According to PBE+D3(BJ), monoclinic Mg2CaCl6 [C2/m] (remark: without LO-TO splitting) has an ω_max(Γ) of 346 1/cm.

According to DFT (r2SCAN), CsRbPbBrI5 [Imm2] (remark: doubtful) has a density of states N(E) averaged over approximately EF ± 0.2 eV of 0.259 states/eV per atom.

According to PBE+D3(BJ), WMo3Se7Te [P3m1] has a calculated energy gap of 0.59 eV.

According to DFT-PBE, cubic AuCo4GaS8 [F-43m] has a cell length a of 9.694 Å, a crystallographic density Dx of 5.534 g/cm3, a mean distance to the closest neighbouring atom of 2.273 Å, a shortest bond length from Au to its first coordination sphere of 2.419 Å and a longest Au bond length in the first coordination shell of 2.419 Å.

At the DFT (r2SCAN) level, orthorhombic VSnS4 [Cmmm] (remark: doubtful: it includes the strain energy of another functional's geometry) shows a formation energy of -0.59 eV/atom.

According to PBE+rVV10L, a two-dimensional (2D) nanosheet of SnSSe has a wavenumber of the lowest-lying optical phonon at the Brillouin zone centre (negative if imaginary) of 131.2 1/cm.

According to DFT-PBEsol, Ga8P3NAs4 [R3m] (+1.5% biaxial strain in the (0001) plane) has an energy relative to the unstrained structure of 4.913 meV/atom and a half-trace of the in-plane stress tensor (compression negative) of 2.541 GPa.

In the lab, MnTe (hexagonal, P63/mmc) shows a density of 6 g/cm³ (298 K). According to DFT-PBEsol, orthorhombic MnTe [Cmcm] has a cell length a of 3.931 Å, a b-axis length of 7.347 Å, a c-axis length of 5.893 Å, a crystallographic density Dx of 7.124 g/cm3, a mean distance to the closest neighbouring atom of 2.753 Å and a shortest bond length from Te to its first coordination sphere of 2.753 Å.

According to DFT-PBEsol, a two-dimensional (2D) nanosheet of WTe2 (+1.6% uniaxial strain in its plane, at right angles to a shortest lattice vector, other dimensions held) has an ionization energy of 4.79 eV.

At the MACE-MPA-0 (machine-learned potential) level, CsBiNb2O7 [P4/mmm] shows a V/N of 16.3 Å³ per atom.

At the DFT-PBE level, orthorhombic Ir5CoAl6 [Cmmm] (+2% uniaxial strain along [100]) shows a magnetic moment of 0.05 μB/atom.

At the DFT (r2SCAN) level, hexagonal CaHgOS [P63mc] (-1.6% biaxial strain in the (0001) plane) shows an energy relative to the unstrained structure of 3.729 meV/atom and a half-trace of the in-plane stress tensor (compression negative) of -1.914 GPa.